DFT results

We ran LAK on r2SCAN geometries on an H on metal at an O vacancy holding two H (charge 0) in amorphous InGaZnO$_{4}$ (a-InGaZnO$_{4}$) (remark: such values missed their lab check, which had only other elements; a learned potential made the glass; some sites aren't minima in HSE06; some sites include a lasting rearrangement of the glass) and found that its mean abs(C_Q) for ²H over 30 sites is 0.065 MHz, its magnitude of the ²H NQCC C_Q, lowest of 30 sites is 0.032 MHz, its unsigned quadrupolar coupling C_Q of the ²H nucleus, greatest value among 30 sites is 0.105 MHz, its 1σ spread in the magnitude of C_Q(²H) across 30 sites is 0.020 MHz, its size of the quadrupole coupling C_Q of ²H (mean over the 6 sites where it's bonded to 1 Ga and 1 Zn) is 0.079 MHz and its size of the quadrupole coupling C_Q of ²H (mean over the 5 sites where it's bonded to 2 In) is 0.054 MHz.